1. CaAl6(SO4)4(OH)12 (#166), (0001) slab, outermost layer O (out of 4 O), subsurface S, 3 O (out of 4 O) and 3 H: r²SCAN+rVV10 surface energy 0.42 J/m²